When a lone N adatom on the bare (001) facet of tetragonal W2N (isotypic with β-Mo2N) is calculated with transition-state theory on rev-vdW-DF2 (remark: the same calculation in r2SCAN+rVV10 missed its lab check on barriers; the adatom is metastable, as it's lower once it enters or rearranges the surface; the surface is metastable, as it has a lower form), the per-path rate constant for hopping in the direction with the second-lowest barrier at 25 °C is 8.9e-07 s⁻¹, the per-path rate constant for hopping in the direction with the second-lowest barrier at 100 °C is 0.0062 s⁻¹, the per-path rate constant for hopping in the direction with the second-lowest barrier at 250 °C is 150 s⁻¹ and the per-path rate constant for hopping in the direction with the second-lowest barrier at 400 °C is 39000 s⁻¹.

When amorphous InGaZnO4 (quenching rate = 270 K/ps) with one O atom replaced by N (mean across sites) is calculated with r2SCAN (remark: a learned potential made the glass; not checked against measurements, and a related check on crystals missed; the sites that gave a value needn't be typical), the reaction energy for filling the oxygen vacancy with ½N2 (charge state 0 → -1, Fermi level at the CBM, negative if favorable) is 0.21 eV and the reaction energy for filling the oxygen vacancy with ½N2 (charge state +2 → -1, Fermi level at the CBM, negative if favorable) is 0.51 eV.

When the ligand transfer F* + SiCl2(CH3)2 → Cl* + SiFCl(CH3)2, which hands Cl to a top Al atom (originally bonded to 3 O and 3 F) on (0001) surface of fluorinated α-Al2O3, 15.3 F atoms/nm² (1.37 nm² supercell) is calculated with rev-vdW-DF2//r²SCAN+rVV10 (remark: r2SCAN+rVV10 missed its lab check on barriers; a surface atom is also pulled from its site; the product has a lower form), the overall activation energy with desorption included, taken as the largest climb from any state to a later one is 2.86 eV.

When N on the Ga site in hexagonal GaN (charge -1, spin 1/2, about Cs symmetry, nucleus: Ga with 4 N at 1.91 to 1.98 Å, 3.0 Å from the atom with the most spin, mean of 2 alike) is calculated with PBEsol on HSE06 geometries (remark: the isotropic part lacks core polarization), the ⁶⁹Ga isotropic hyperfine coupling is 73.9 MHz and the Ga-69 dipolar hyperfine constant A_dip (A∥ = A_iso + 2A_dip) is 4.75 MHz.

When the reaction Ta(N(CH3)2)4* → Ta(N(CH3)2)3* + N(CH3)2* on Al-terminated Al3Ta(110) is calculated with harmonic transition-state theory on optB88-vdW//rev-vdW-DF2 (remark: the same calculation in rev-vdW-DF2 missed its lab check on barriers; the barrier may be too low, as DFT didn't follow the whole path), the log10(k_1/s⁻¹), forward step, T = 200 °C is 7.6, the log10(k_1/s⁻¹), forward step, T = 300 °C is 8.6, the log10(k_1/s⁻¹), forward step, T = 400 °C is 9.3 and the log10 of the reverse rate coefficient in s⁻¹ per surface site at 300 °C, for unit coverages of the reacting species is -1.8.

We ran ωB97M-V//ωB97X-D3(BJ) on gaseous RuMe4 (name: tetramethylruthenium) and found that its Ru 4d contribution to the orbital from which the electron is removed in vertical ionisation is 88 %, its H 1s contribution to the orbital from which the electron is removed in vertical ionisation is 10 % and its root-mean-square radius of the orbital emptied on vertical ionisation is 1.3 Å.

When the reaction NbCp(CO)4(g) + 2 SiCl4(g) + 29/6 H2(g) → NbSi2(s) + 5/3 CH3CCH(g) + 4 CO(g) + 8 HCl(g) is calculated with RPBE//rev-vdW-DF2 (remark: this method missed its lab check, putting depositions too far uphill), the ΔE_elec of reaction is 9.14 eV, the Gibbs reaction energy at 200 °C, all gases at 1 bar each is 4.41 eV, the Gibbs reaction energy at 300 °C, all gases at 1 bar each is 3.46 eV and the Gibbs reaction energy at 400 °C, all gases at 1 bar each is 2.53 eV.

We ran r²SCAN + T-matrix and Boltzmann transport on an Er dopant on a Ga site in beta-Ga2O3 (octahedral Ga position, charge q = 0, defect density 1e20 cm⁻³, cell setting with b < c < a) (remark: this method missed its lab check) and found that its κ_ph (∥ a, 300 K) is 10.7 W/m-K, its b-axis lattice thermal conductivity κ_lat at 300 K is 17.7 W/m-K and its phonon thermal conductivity normal to the (001) plane at 300 K is 13.5 W/m-K.